First-principles data

r2SCAN+SOC run on Ti2NbZn (I4/mmm), (100) surface, 5.9 Å film finished: work function = 3.91 eV
r²SCAN run on Mn₃Sn (P6₃/mmc, #194), (0001) surface plane, film thickness 8.5 Å finished: magnetic moment = 2.45 μ_B/atom
r2SCAN+D4 run on Sr₂Ca (I4/mmm, #139), (110) surface plane, film thickness 14.5 Å finished: density of states within about 0.2 eV of the Fermi energy = 1.256 states/eV per atom
r²SCAN run on CdHg₂STe₂ (C2, #5), Vac_Cd×, supercell of 24 atoms finished: average nearest-neighbor outward relaxation at the defect site = -0.197 Å, maximum change in position of a host atom = 0.557 Å